1. non-crystalline In–Ga–Zn oxide with [In]:[Ga]:[Zn] = 1:2:1, O atom (of a hydroxyl; neighbours Ga at 2.03 Å (which has 5 O), Zn at 2.04 Å (4 O), In at 2.16 Å (6 O); H at 0.994 Å; 0.99 Å from the defect) at interstitial H (charge +1; as a hydroxyl; nearest metals Zn at 2.4 Å, Ga at 2.5 Å, In at 2.7 Å, Zn at 2.8 Å and Zn at 2.9 Å), 1 eV broadening applied, energy calibrant: measured ZnO peak: r²SCAN with a full core hole (remark: such values missed their lab check; a learned potential made the glass) oxygen K-edge XAS onset (0.25 Mb cross-section threshold) 534.19 eV, centre of gravity of the oxygen K-edge X-ray absorption spectrum over 528–548 eV 539.73 eV, O K-edge XAS peak position (1st of 3 peaks) 536.8 eV, energy of the 2nd of 3 peaks in the O K-edge XANES 538.5 eV, O K-edge XAS peak energy E$_{peak}$ (3rd of 3) 540.8 eV
2. non-crystalline In–Ga–Zn oxide with [In]:[Ga]:[Zn] = 1:3:2, O atom (neighbours Ga at 1.83 Å (which has 4 O), Zn at 1.95 Å (4 O), Zn at 1.95 Å (4 O)), defect-free, melt-quenched sample 5, broadened by 1 eV, energy scale aligned to the experimental peak of ZnO: r²SCAN with a full core hole (remark: such values missed their lab check; a learned potential made the glass) oxygen K-edge XAS onset (0.25 Mb cross-section threshold) 532.08 eV, centre of gravity of the oxygen K-edge X-ray absorption spectrum over 528–548 eV 538.71 eV, O K-edge XAS peak position (1st of 3 peaks) 534.5 eV, energy of the 2nd of 3 peaks in the O K-edge XANES 537.6 eV, O K-edge XAS peak energy E$_{peak}$ (3rd of 3) 544.5 eV
3. a-In$_{2}$O$_{3}$, O atom (neighbours In at 2.20 Å (which has 6 O), In at 2.21 Å (6 O), In at 2.23 Å (6 O), In at 2.31 Å (6 O)), defect-free, melt-quenched sample 6, broadened by 1 eV, energy scale aligned to the experimental peak of ZnO: r²SCAN with half a core hole (remark: such values missed their lab check; a learned potential made the glass) oxygen K-edge XAS onset (0.25 Mb cross-section threshold) 531.15 eV, centre of gravity of the oxygen K-edge X-ray absorption spectrum over 528–548 eV 538.23 eV, O K-edge XAS peak position (1st of 3 peaks) 533.7 eV, energy of the 2nd of 3 peaks in the O K-edge XANES 538.4 eV, O K-edge XAS peak energy E$_{peak}$ (3rd of 3) 544.2 eV
4. amorphous In-Ga-Zn oxide (In:Ga:Zn = 3:2:1), O atom (neighbours Ga at 1.93 Å (which has 4 O), In at 2.04 Å (4 O), In at 2.20 Å (5 O), In at 2.50 Å (5 O); 2.03 Å from the defect) at an O vacancy (charge +2; the missing O was bonded to 1 In, 1 Ga and 1 Zn; nearest metals Ga at 2.1 Å, Zn at 2.1 Å, In at 2.2 Å, Ga at 3.1 Å and Ga at 3.3 Å), 1 eV broadening, energy scale calibrated to ZnO's measured peak: r²SCAN with half a core hole (remark: such values missed their lab check; a learned potential made the glass) oxygen K-edge XAS onset (0.25 Mb cross-section threshold) 531.91 eV, centre of gravity of the oxygen K-edge X-ray absorption spectrum over 528–548 eV 538.70 eV, O K-edge XAS peak position (1st of 3 peaks) 533.6 eV, energy of the 2nd of 3 peaks in the O K-edge XANES 537.3 eV, O K-edge XAS peak energy E$_{peak}$ (3rd of 3) 543.1 eV
5. amorphous In-Ga oxide (In:Ga = 1:5), O atom (neighbours Ga at 1.80 Å (which has 4 O), Ga at 1.90 Å (5 O), Ga at 2.10 Å (5 O)), defect-free, quenched sample 4, 1 eV broadening, energy scale calibrated to ZnO's measured peak: LAK with a full core hole on r²SCAN geometries (remark: such values missed their lab check; a learned potential made the glass) oxygen K-edge XAS onset (0.25 Mb cross-section threshold) 532.26 eV, centre of gravity of the oxygen K-edge X-ray absorption spectrum over 528–548 eV 538.78 eV, O K-edge XAS peak position (1st of 2 peaks) 534.1 eV, energy of the 2nd of 2 peaks in the O K-edge XANES 539.0 eV
6. amorphous In-Zn oxide (In:Zn = 5:1), O atom (neighbours Zn at 1.92 Å (which has 4 O), Zn at 2.07 Å (5 O), In at 2.08 Å (5 O)), defect-free, quenched sample 7, 1 eV broadening, energy scale calibrated to ZnO's measured peak: r²SCAN with a full core hole (remark: such values missed their lab check; a learned potential made the glass) oxygen K-edge XAS onset (0.25 Mb cross-section threshold) 531.23 eV, centre of gravity of the oxygen K-edge X-ray absorption spectrum over 528–548 eV 538.17 eV, energy of the absorption maximum in the single-peaked O K-edge spectrum 534.5 eV
7. non-crystalline In–Ga–Zn oxide with [In]:[Ga]:[Zn] = 2:3:1, O atom (neighbours Ga at 1.86 Å (which has 4 O), In at 2.13 Å (5 O), In at 2.14 Å (6 O); 3.25 Å from the defect) at an O vacancy (charge +2; the missing O was bonded to 2 In and 1 Ga; nearest metals In at 2.1 Å, In at 2.4 Å, Ga at 2.8 Å, Ga at 3.1 Å and Zn at 3.3 Å), 1 eV broadening applied, energy calibrant: measured ZnO peak: r²SCAN with a full core hole (remark: such values missed their lab check; a learned potential made the glass; includes a lasting rearrangement of the glass) oxygen K-edge XAS onset (0.25 Mb cross-section threshold) 531.70 eV, centre of gravity of the oxygen K-edge X-ray absorption spectrum over 528–548 eV 538.55 eV, O K-edge XAS peak position (1st of 3 peaks) 533.2 eV, energy of the 2nd of 3 peaks in the O K-edge XANES 537.2 eV, O K-edge XAS peak energy E$_{peak}$ (3rd of 3) 544.3 eV
8. amorphous In-Ga-Zn oxide (In:Ga:Zn = 1:4:1), O atom (of a hydroxyl; neighbours Ga at 1.86 Å (which has 4 O), Zn at 2.02 Å (5 O); H at 0.969 Å; 0.97 Å from the defect) at interstitial H (charge +1; as a hydroxyl; nearest metals Ga at 2.3 Å, Zn at 2.5 Å, Ga at 2.5 Å, Ga at 2.5 Å and Zn at 2.8 Å), 1 eV broadening, energy scale calibrated to ZnO's measured peak: LAK with a full core hole on r²SCAN geometries (remark: such values missed their lab check; a learned potential made the glass) oxygen K-edge XAS onset (0.25 Mb cross-section threshold) 534.05 eV, centre of gravity of the oxygen K-edge X-ray absorption spectrum over 528–548 eV 539.51 eV, O K-edge XAS peak position (1st of 3 peaks) 536.0 eV, energy of the 2nd of 3 peaks in the O K-edge XANES 539.5 eV, O K-edge XAS peak energy E$_{peak}$ (3rd of 3) 543.2 eV
9. a-InGaO (In:Ga = 2:1), O atom (neighbours Ga at 1.87 Å (which has 5 O), In at 2.07 Å (6 O), In at 2.07 Å (5 O)), defect-free, melt-quenched sample 8, broadened by 1 eV, energy scale aligned to the experimental peak of ZnO: r²SCAN with half a core hole (remark: such values missed their lab check; a learned potential made the glass) oxygen K-edge XAS onset (0.25 Mb cross-section threshold) 532.05 eV, centre of gravity of the oxygen K-edge X-ray absorption spectrum over 528–548 eV 539.08 eV, O K-edge XAS peak position (1st of 3 peaks) 534.5 eV, energy of the 2nd of 3 peaks in the O K-edge XANES 540.7 eV, O K-edge XAS peak energy E$_{peak}$ (3rd of 3) 546.8 eV
10. non-crystalline In–Ga–Zn oxide with [In]:[Ga]:[Zn] = 1:1:4, mean spectrum of 48 random O atoms, free of defects, 1 eV spectral broadening, measured ZnO peak used as the energy calibration standard: LAK with a full core hole on r²SCAN geometries (remark: such values missed their lab check; a learned potential made the glass) oxygen K-edge XAS onset (0.25 Mb cross-section threshold) 531.97 eV, centre of gravity of the oxygen K-edge X-ray absorption spectrum over 528–548 eV 538.53 eV, energy of the absorption maximum in the single-peaked O K-edge spectrum 534.7 eV
11. a-Ga$_{2}$O$_{3}$, O atom (neighbours Ga at 1.91 Å (which has 5 O), Ga at 1.96 Å (4 O), Ga at 1.97 Å (5 O), Ga at 2.14 Å (4 O)), defect-free, melt-quenched sample 5, broadened by 1 eV, energy scale aligned to the experimental peak of ZnO: r²SCAN with half a core hole (remark: such values missed their lab check; a learned potential made the glass) oxygen K-edge XAS onset (0.25 Mb cross-section threshold) 533.77 eV, centre of gravity of the oxygen K-edge X-ray absorption spectrum over 528–548 eV 539.18 eV, O K-edge XAS peak position (1st of 3 peaks) 536.9 eV, energy of the 2nd of 3 peaks in the O K-edge XANES 539.2 eV, O K-edge XAS peak energy E$_{peak}$ (3rd of 3) 544.2 eV
12. amorphous In-Zn oxide (In:Zn = 1:5), O atom (neighbours Zn at 1.88 Å (which has 4 O), Zn at 1.99 Å (5 O), Zn at 2.03 Å (5 O), Zn at 2.13 Å (5 O)), defect-free, quenched sample 4, 1 eV broadening, energy scale calibrated to ZnO's measured peak: r²SCAN with half a core hole (remark: such values missed their lab check; a learned potential made the glass) oxygen K-edge XAS onset (0.25 Mb cross-section threshold) 531.44 eV, centre of gravity of the oxygen K-edge X-ray absorption spectrum over 528–548 eV 538.86 eV, O K-edge XAS peak position (1st of 3 peaks) 534.8 eV, energy of the 2nd of 3 peaks in the O K-edge XANES 537.0 eV, O K-edge XAS peak energy E$_{peak}$ (3rd of 3) 540.3 eV
13. non-crystalline In–Ga–Zn oxide with [In]:[Ga]:[Zn] = 2:1:3, O atom (neighbours Ga at 1.92 Å (which has 5 O), Zn at 1.98 Å (5 O), Zn at 1.98 Å (4 O), Ga at 2.14 Å (4 O); 2.7 Å from the defect) at an O vacancy (charge 0; the missing O was bonded to 1 In, 1 Ga and 2 Zn; nearest metals Ga at 1.7 Å, In at 1.9 Å, Zn at 2.0 Å, Zn at 2.6 Å and Ga at 2.8 Å), 1 eV broadening applied, energy calibrant: measured ZnO peak: LAK with a full core hole on r²SCAN geometries (remark: such values missed their lab check; a learned potential made the glass; it may ionize in a larger cell) oxygen K-edge XAS onset (0.25 Mb cross-section threshold) 531.81 eV, centre of gravity of the oxygen K-edge X-ray absorption spectrum over 528–548 eV 539.06 eV, O K-edge XAS peak position (1st of 3 peaks) 533.1 eV, energy of the 2nd of 3 peaks in the O K-edge XANES 540.3 eV, O K-edge XAS peak energy E$_{peak}$ (3rd of 3) 542.4 eV
14. amorphous In-Ga-Zn oxide (In:Ga:Zn = 1:3:6), O atom (neighbours Zn at 1.89 Å (which has 3 O), Zn at 1.99 Å (5 O), Zn at 2.00 Å (4 O), In at 2.23 Å (5 O)), defect-free, quenched sample 5, 1 eV broadening, energy scale calibrated to ZnO's measured peak: r²SCAN with half a core hole (remark: such values missed their lab check; a learned potential made the glass) oxygen K-edge XAS onset (0.25 Mb cross-section threshold) 531.66 eV, centre of gravity of the oxygen K-edge X-ray absorption spectrum over 528–548 eV 538.72 eV, O K-edge XAS peak position (1st of 3 peaks) 533.2 eV, energy of the 2nd of 3 peaks in the O K-edge XANES 535.5 eV, O K-edge XAS peak energy E$_{peak}$ (3rd of 3) 538.4 eV
15. non-crystalline In–Ga–Zn oxide with [In]:[Ga]:[Zn] = 2:1:2, O atom (neighbours Ga at 1.82 Å (which has 4 O), Zn at 2.00 Å (4 O), In at 2.16 Å (5 O), In at 2.40 Å (6 O)), defect-free, melt-quenched sample 7, broadened by 1 eV, energy scale aligned to the experimental peak of ZnO: r²SCAN with half a core hole (remark: such values missed their lab check; a learned potential made the glass) oxygen K-edge XAS onset (0.25 Mb cross-section threshold) 532.00 eV, centre of gravity of the oxygen K-edge X-ray absorption spectrum over 528–548 eV 538.88 eV, O K-edge XAS peak position (1st of 2 peaks) 535.1 eV, energy of the 2nd of 2 peaks in the O K-edge XANES 538.5 eV
16. amorphous Ga-Zn oxide (Ga:Zn = 1:1), mean spectrum of 8 random O atoms, defect-free, quenched sample 2, 1 eV broadening, energy scale calibrated to ZnO's measured peak: r²SCAN with a full core hole (remark: such values missed their lab check; a learned potential made the glass) oxygen K-edge XAS onset (0.25 Mb cross-section threshold) 532.30 eV, centre of gravity of the oxygen K-edge X-ray absorption spectrum over 528–548 eV 538.77 eV, O K-edge XAS peak position (1st of 2 peaks) 534.2 eV, energy of the 2nd of 2 peaks in the O K-edge XANES 537.1 eV